Simulation summary

OFR2 gives NiSe2 (Pbca, #61) (remark: doubtful: it includes the strain energy of another functional's geometry) a total energy with respect to the pyrite-type structure of 1.42 meV atom⁻¹.